DFT results

| compound | symmetry | system | method | result |
|---|---|---|---|---|
| Ag6CrSiO8 | I41/amd | (112) slab, Ag-terminated, with AgO2 beneath | r2SCAN meta-GGA | outer atoms move out from slab middle (Ag) -0.54 Å |
| Cu3PO4 | I-42m | (110) slab, terminated by a half layer of Cu, with O beneath | r2SCAN meta-GGA | outer atoms move out from slab middle (Cu) -0.55 Å |
| CaFe2(P2O7)2 | P-1 | (001) slab, terminated by a half layer of CaFe, with O beneath | r2SCAN+U | outer atoms move out from slab middle (Ca) -0.29 Å; outer atoms move out from slab middle (Fe) -1.29 Å |
| Y6In2O | Fm-3m | (111) slab, terminated by a half layer of O, with Y3In beneath | r2SCAN meta-GGA | outer atoms move out from slab middle (O) -0.52 Å |
| YWC2 | Pnma | (001) slab, C-terminated, with W beneath | r2SCAN meta-GGA | outer atoms move out from slab middle (C) -0.24 Å |
| Zr2ZnN | Cmcm | (001) surface, ending in Zr2ZnN over Zr2ZnN | r2SCAN meta-GGA | outer atoms move out from slab middle (Zn) -0.05 Å; outer atoms move out from slab middle (N) 0.12 Å |
| LaRh2P2 | P4/nmm | (101) surface, ending in P over Rh | r2SCAN meta-GGA | outer atoms move out from slab middle (P) -0.34 Å |
| TiIrPtAl | I-4m2 | (001) slab, terminated by a half layer of TiAl, with IrPt beneath | r2SCAN meta-GGA | outer atoms move out from slab middle (Ti) -0.40 Å; outer atoms move out from slab middle (Al) -0.36 Å |
| Ru2AlSn | Fm-3m | (100) slab, terminated by a half layer of AlSn, with 2 Ru beneath | r2SCAN meta-GGA | outer atoms move out from slab middle (Al) -0.38 Å; outer atoms move out from slab middle (Sn) -0.09 Å |
| tetragonal PtS | - | (101) slab, S-terminated, with 2 Pt beneath | r2SCAN meta-GGA | outer atoms move out from slab middle (S) -0.07 Å |
| Ti3W | Fm-3m | (110) slab, Ti3W-terminated, with Ti3W beneath | r2SCAN meta-GGA | outer atoms move out from slab middle (Ti) -0.05 Å; outer atoms move out from slab middle (W) -0.30 Å |
| α-PdBi2 | - | (100) slab, Bi-terminated, with Bi and Pd beneath | r2SCAN meta-GGA | outer atoms move out from slab middle (Bi) -0.13 Å |